Calculated properties

With HSE06, we obtain for a vacancy of O next to interstitial H in monoclinic HfO2 [P21/c] (on the O site with 3 Hf neighbours at a mean 2.08 Å, net spin 1 μB at charge +2 and 0 μB at charge +1, in a metastable form at charge +2) (remark: one charge is never the lowest (negative U); the pair isn't bound at some charges; the host also self-traps holes; such barriers missed their lab check, and real ones can be far lower) a classical h⁺ capture barrier (CCD curve crossing, q$_{initial}$ = +1) of 0.15 eV.

With PBE0-D3(BJ)/SMD//B3LYP-D4, we obtain for aqueous cleavage of the Hf-O bond in Hf(OH)$_{3}$-OTi(OH)$_{3}$ (cluster model of doped or mixed HfO$_{2}$) by H$_{2}$O$_{2}$ with its O-O bond intact (3 extra explicit H2O, [etchant] = 1 M, incoming ligand coordinates to the metal first) (remark: this method missed its lab check; the change with temperature is unreliable; the metal has fewer neighbors than in many solids, so may react far more easily than its film; the metal may hold too few waters; ωB97M-V's barriers on metals are below measured ones; forms with a further bridge, which can be much lower, were left out) a log10 of the Eyring rate constant per bond (s⁻¹) at 80 °C and 1 M etchant of 4.5.